We ran r2SCAN on the NaBa₃O₂(1 0 2̄) surface [P2₁/m, No. 11] and found that its surface energy is 0.20 J/m2.